Calculated properties

C12H12N2Te2 (P-1, No. 2), at 6 GPa / r2SCAN+rVV10 / average electron effective mass: 0.69 mₑ